First-principles data

At the optB88-vdW//rev-vdW-DF2 level, the reaction NiF* → Ni* + F* on Si-terminated NiSi2(111) (remark: this method puts whole depositions too far uphill) shows a ΔE<sub>r</sub> (each adsorbed species calculated separately) of -1.59 eV.